Calculated properties

Within HSE06 on r²SCAN geometries, an O atom (bonded to 1 In and 2 Ga at 1.90 to 2.07 Å) in amorphous 1:3:2 indium-gallium-zinc oxide (undefected host, quenched structure no. 7) (remark: such values missed their lab check; a learned potential made the glass) is found to have a quadrupole coupling C_Q of ¹⁷O of 5.08 MHz.

An O atom (bonded to 1 In, 1 Ga and 1 Zn at 1.87 to 2.02 Å) in amorphous 2:2:1 indium-gallium-zinc oxide (undefected host, quenched structure no. 4) was studied in HSE06 on r²SCAN geometries (remark: such values missed their lab check; a learned potential made the glass), where its quadrupole coupling C_Q of ¹⁷O equals 5.59 MHz.

Within LAK on r²SCAN geometries, an O atom (bonded to 3 In; 3.25 Å from the defect) at an O vacancy (charge +2; the missing O was bonded to 2 In and 2 Ga; nearest metals In at 2.2 Å, Ga at 2.4 Å, In at 2.5 Å, Ga at 2.6 Å and Ga at 3.4 Å) in a-In-Ga-O (cation ratio In:Ga = 3:1) (remark: such values missed their lab check; a learned potential made the glass; includes a lasting rearrangement of the glass) is found to have a quadrupole coupling C_Q of ¹⁷O of 3.63 MHz.

An O atom (of a hydroxyl; neighbours In at 2.18 Å (which has 5 O), In at 2.20 Å (6 O); H at 0.970 Å; 0.97 Å from the defect) at interstitial H (charge +1; as a hydroxyl; nearest metals In at 2.6 Å, In at 2.6 Å, Ga at 2.8 Å, Zn at 3.4 Å and In at 3.5 Å) in low-density a-InGaZnO4 model with ρ = 4.75 g·cm⁻³ was studied in HSE06 on r²SCAN geometries (remark: such values missed their lab check; a learned potential made the glass), where its quadrupole coupling C_Q of ¹⁷O equals -6.47 MHz and its field-gradient asymmetry η equals 0.50.

Within DFT (r2SCAN), an O atom (bonded to 1 Ga and 3 Zn; 3.95 Å from the defect) at interstitial H (charge -1; as a hydroxyl; nearest metals In at 2.5 Å, Zn at 2.7 Å, Zn at 2.7 Å, Zn at 2.7 Å and Zn at 2.7 Å) in amorphous 1:1:4 indium-gallium-zinc oxide (remark: such values missed their lab check; a learned potential made the glass; metals trap two of the electrons, and in HSE06 such forms are almost never as stable as charge +1; includes a lasting rearrangement of the glass) is found to have a quadrupole coupling C_Q of ¹⁷O of 1.35 MHz and a field-gradient asymmetry η of 0.57.

An O atom (bonded to 1 In, 2 Ga and 1 Zn at 1.84 to 2.18 Å) in amorphous 2:1:3 indium-gallium-zinc oxide (undefected host, quenched structure no. 2) was studied in r²SCAN with semicore states (remark: such values missed their lab check; a learned potential made the glass), where its quadrupole coupling C_Q of ¹⁷O equals 2.43 MHz.

An O atom (bonded to 3 In and 1 Zn; 3.12 Å from the defect) at an O vacancy holding one H (charge -1; as H on metal; the missing O was bonded to 3 In and 1 Zn; nearest metals Zn at 1.9 Å, In at 2.2 Å, In at 2.2 Å, In at 2.8 Å and Zn at 3.5 Å) in amorphous 2:1:1 indium-gallium-zinc oxide was studied in LAK on r²SCAN geometries (remark: such values missed their lab check; a learned potential made the glass; it may ionize in a larger cell; metals trap two of the electrons, and in HSE06 such forms are almost never as stable as charge +1), where its quadrupole coupling C_Q of ¹⁷O equals 1.84 MHz.

Within DFT (r2SCAN), an O atom (bonded to 3 In and 1 Zn; 3.24 Å from the defect) at an O vacancy holding one H (charge +1; as H on metal; the missing O was bonded to 3 In and 1 Zn; nearest metals Zn at 1.8 Å, In at 2.2 Å, In at 2.3 Å, In at 2.5 Å and In at 3.6 Å) in amorphous 5:1:3 indium-gallium-zinc oxide (remark: such values missed their lab check; a learned potential made the glass) is found to have a quadrupole coupling C_Q of ¹⁷O of -2.56 MHz and a field-gradient asymmetry η of 0.57.

An O atom (bonded to 2 In and 1 Ga; 3.32 Å from the defect) at interstitial H (charge -1; as a hydroxyl; nearest metals Ga at 2.4 Å, Ga at 2.5 Å, Ga at 2.5 Å, Ga at 2.8 Å and In at 2.9 Å) in a-In-Ga-O (cation ratio In:Ga = 1:1) was studied in LAK on r²SCAN geometries (remark: such values missed their lab check; a learned potential made the glass; it may ionize in a larger cell; metals trap two of the electrons, and in HSE06 such forms are almost never as stable as charge +1; includes a lasting rearrangement of the glass), where its quadrupole coupling C_Q of ¹⁷O equals 4.30 MHz.

Within DFT (r2SCAN), an O atom (bonded to 2 In and 1 Ga; 3.92 Å from the defect) at an O vacancy (charge +2; the missing O was bonded to 1 In and 3 Zn; nearest metals Zn at 2.2 Å, In at 2.4 Å, Zn at 2.8 Å, Ga at 3.0 Å and Zn at 3.0 Å) in amorphous 1:3:6 indium-gallium-zinc oxide (remark: such values missed their lab check; a learned potential made the glass) is found to have a quadrupole coupling C_Q of ¹⁷O of 4.39 MHz and a field-gradient asymmetry η of 0.46.

An O atom (bonded to 1 In and 3 Zn at 1.95 to 2.25 Å) in a-In-Zn-O (cation ratio In:Zn = 1:2) (undefected host, quenched structure no. 1) was studied in r²SCAN with semicore states (remark: such values missed their lab check; a learned potential made the glass), where its quadrupole coupling C_Q of ¹⁷O equals -3.33 MHz.

Within HSE06 on r²SCAN geometries, an O atom (bonded to 2 In, 1 Ga and 1 Zn; 2.94 Å from the defect) at an O vacancy (charge +2; the missing O was bonded to 2 In, 1 Ga and 1 Zn; nearest metals Ga at 2.3 Å, In at 2.3 Å, In at 2.5 Å, Zn at 2.7 Å and In at 3.6 Å) in amorphous 4:1:1 indium-gallium-zinc oxide (remark: such values missed their lab check; a learned potential made the glass; includes a lasting rearrangement of the glass; the sign means little, as η is near 1) is found to have a quadrupole coupling C_Q of ¹⁷O of 2.79 MHz.

Within HSE06 on r²SCAN geometries, an O atom (bonded to 1 Ga and 2 Zn at 1.83 to 2.00 Å) in amorphous 4:2:3 indium-gallium-zinc oxide (undefected host, quenched structure no. 5) (remark: such values missed their lab check; a learned potential made the glass) is found to have a quadrupole coupling C_Q of ¹⁷O of 4.35 MHz.

Within LAK on r²SCAN geometries, an O atom (bonded to 1 In and 3 Zn at 1.99 to 2.07 Å) in a-In-Zn-O (cation ratio In:Zn = 1:3) (undefected host, quenched structure no. 1) (remark: such values missed their lab check; a learned potential made the glass) is found to have a quadrupole coupling C_Q of ¹⁷O of -2.69 MHz.

Within LAK on r²SCAN geometries, an O atom (bonded to 2 Ga and 1 Zn; 3.17 Å from the defect) at interstitial H (charge +1; as a hydroxyl; nearest metals In at 2.5 Å, Ga at 2.5 Å, In at 2.6 Å, Ga at 3.0 Å and Ga at 3.0 Å) in amorphous In-Ga-Zn oxide (In:Ga:Zn = 1:2:1) (remark: such values missed their lab check; a learned potential made the glass; includes a lasting rearrangement of the glass) is found to have a quadrupole coupling C_Q of ¹⁷O of 5.89 MHz.

Within HSE06 on r²SCAN geometries, an O atom (bonded to 3 Ga; 3.43 Å from the defect) at an O vacancy (charge 0; the missing O was bonded to 2 Ga; nearest metals Ga at 1.3 Å, Ga at 1.6 Å, Ga at 3.0 Å, Ga at 3.5 Å and Ga at 3.7 Å) in Ga2O3 in the amorphous state (remark: such values missed their lab check; a learned potential made the glass; includes a lasting rearrangement of the glass; the sign means little, as η is near 1) is found to have a quadrupole coupling C_Q of ¹⁷O of -4.72 MHz.

Within LAK on r²SCAN geometries, an O atom (bonded to 2 Ga and 1 Zn; 2.87 Å from the defect) at an O vacancy (charge +2; the missing O was bonded to 2 Ga and 1 Zn; nearest metals Zn at 2.1 Å, Ga at 2.3 Å, Ga at 2.8 Å, Zn at 3.1 Å and In at 3.1 Å) in amorphous In-Ga-Zn oxide (In:Ga:Zn = 2:1:2) (remark: such values missed their lab check; a learned potential made the glass) is found to have a quadrupole coupling C_Q of ¹⁷O of 5.25 MHz.

An O atom (bonded to 2 In and 2 Zn at 1.97 to 2.21 Å) in amorphous 3:1:2 indium-gallium-zinc oxide (undefected host, quenched structure no. 4) was studied in DFT (r2SCAN) (remark: such values missed their lab check; a learned potential made the glass), where its quadrupole coupling C_Q of ¹⁷O equals -1.99 MHz and its field-gradient asymmetry η equals 0.29.

An O atom (bonded to 2 In and 2 Zn; 3.72 Å from the defect) at an O vacancy holding two H (charge +2; as one H on metal and a hydroxyl; the missing O was bonded to 2 In and 2 Zn; nearest metals In at 2.0 Å, Zn at 2.2 Å, In at 2.4 Å, Zn at 2.7 Å and Zn at 3.1 Å) in amorphous 3:1:1 indium-gallium-zinc oxide was studied in DFT (r2SCAN) (remark: such values missed their lab check; a learned potential made the glass; the sign means little, as η is near 1), where its quadrupole coupling C_Q of ¹⁷O equals 2.62 MHz and its field-gradient asymmetry η equals 0.99.

Within DFT (r2SCAN), an O atom (bonded to 3 In and 1 Zn at 1.98 to 2.28 Å) in amorphous 5:1:6 indium-gallium-zinc oxide (undefected host, quenched structure no. 3) (remark: such values missed their lab check; a learned potential made the glass) is found to have a quadrupole coupling C_Q of ¹⁷O of 3.00 MHz and a field-gradient asymmetry η of 0.75.

Within DFT (r2SCAN), an O atom (bonded to 3 Ga at 1.84 to 1.95 Å) (the higher in coupling of 2 such) in amorphous In-Ga oxide (In:Ga = 1:5) (defect-free, quenched sample 2) (remark: such values missed their lab check; a learned potential made the glass) is found to have a quadrupole coupling C_Q of ¹⁷O of 4.99 MHz and a field-gradient asymmetry η of 0.13.

Within LAK on r²SCAN geometries, an O atom (bonded to 3 Ga; 2.77 Å from the defect) at interstitial H (charge -1; as H on metal; nearest metals Ga at 1.5 Å, Ga at 2.1 Å, In at 2.8 Å, Ga at 2.8 Å and In at 2.9 Å) in amorphous In-Ga oxide (In:Ga = 1:2) (remark: such values missed their lab check; a learned potential made the glass; usually not the lowest form at this charge) is found to have a quadrupole coupling C_Q of ¹⁷O of 5.16 MHz.

Within DFT (r2SCAN), an O atom (bonded to 4 Zn; 2.64 Å from the defect) at an O vacancy (charge 0; the missing O was bonded to 1 In and 3 Zn; nearest metals Zn at 1.7 Å, Zn at 1.8 Å, Zn at 2.1 Å, In at 2.2 Å and Zn at 2.9 Å) in a-In-Zn-O (cation ratio In:Zn = 1:5) (remark: such values missed their lab check; a learned potential made the glass; it may ionize in a larger cell) is found to have a quadrupole coupling C_Q of ¹⁷O of 2.83 MHz and a field-gradient asymmetry η of 0.49.

An O atom (bonded to 1 In and 2 Ga; to 2 Ga without the defect; 2.56 Å from the defect) at interstitial H (charge -1; as H on metal; nearest metals In at 1.7 Å, Zn at 2.8 Å, In at 3.1 Å, Ga at 3.2 Å and Ga at 3.2 Å) in amorphous 3:2:1 indium-gallium-zinc oxide was studied in HSE06 on r²SCAN geometries (remark: such values missed their lab check; a learned potential made the glass; usually not the lowest form at this charge), where its quadrupole coupling C_Q of ¹⁷O equals 5.68 MHz.

Within HSE06 on r²SCAN geometries, an O atom (bonded to 3 In and 1 Ga; 2.59 Å from the defect) at interstitial H (charge -1; as H on metal; nearest metals In at 1.9 Å, Ga at 2.4 Å, In at 2.6 Å, Ga at 2.9 Å and In at 3.0 Å) in amorphous In-Ga oxide (In:Ga = 2:1) (remark: such values missed their lab check; a learned potential made the glass; usually not the lowest form at this charge) is found to have a quadrupole coupling C_Q of ¹⁷O of -3.84 MHz.